Calculated properties

famatinite (Cu₃SbS₄) | HSE06 | computed bandgap energy: 0.43 eV; vs experimental value: band gap = 0.74 eV (famatinite, 298 K)
KPO2NH (R-3) | r2SCAN | computed bandgap energy: 6.07 eV
GaOF (Pnma) | HSE06 | computed bandgap energy: 5.01 eV
Ag16Ge7O20(PO4) (P1) | HSE06 | computed bandgap energy: 0.00 eV